DFT results

[r²SCAN] barium aluminum germanide (Ba4AlGe3) [Pmm2, #25]: crystal density = 4.81 g cm⁻³, energy of cohesion = 3.53 eV atom⁻¹
[r²SCAN] MgTeO4 [Cmmm, #65]: electronic part of the relative permittivity at the r²SCAN level = 3.63
[PBE] PdPo2 [P-3m1, #164], wavelength: 633, thickness: 10: metric chroma (C*) = 5, solar absorptance α_s (flat surface) = 23 %, visible light transmittance of a 10 nm thick film = 28 %, width of the hyperbolic energy window = 0.00 eV
[r2SCAN+rVV10] sodium thallium oxide (NaTlO) [I4/m, #87]: heat of formation = -1.03 eV atom⁻¹
[r²SCAN] ThRuSb [P-62m]: crystal density = 11.23 g cm⁻³, formation energy with respect to competing phases = -26 meV/atom, energy of cohesion = 5.70 eV atom⁻¹, N(E_F) = 0.46 per eV per atom
[r²SCAN] indium fluoride (InF3) [R-3c, #167] (remark: without LO-TO splitting): highest phonon wavenumber at q = 0 (without LO–TO splitting) = 597 cm⁻¹
[r²SCAN] SbAsO4 [P21/m]: average electron effective mass = 0.94 m_0
[r²SCAN] Sc2NiB2 [Cmmm]: transport spin polarisation P_t (negative for minority spin) = 0.0 %, minimum plasma frequency over all directions = 2.77 eV, max. eigenvalue of the ω_p tensor = 5.46 eV, ρλ = 11.0 10⁻¹⁶ Ω m², best-axis resistivity scaling figure of merit ρ_0 × λ = 8.1 10⁻¹⁶ Ω m², (ρλ)_max (worst axis) = 31.1 10⁻¹⁶ Ω m²
[rev-vdW-DF2] hafnium lead hydride (Hf2PbH2) [P-3m1, #164]: heat of formation = -0.19 eV atom⁻¹
[r²SCAN] strontium magnesium niobium oxide (Sr3MgNb2O9) [P-3m1, #164]: net magnetic moment μ = 0.00 μB per atom
[r²SCAN] lithium palladium hydride (LiPd2H) [R-3m, #166]: net magnetic moment μ = 0.00 μB per atom
[HSE06, of the electrons alone, at long wavelengths] calcium bismuth titanium oxide (CaBi2TiO6) [R3, #146]: Δn = 0.110, refractive index (RI) = 2.250